DFT results

Task: estimate the r2SCAN result for Co10AlB3 (space group #225).
Answer: density of states at the Fermi level 0.92 per eV per atom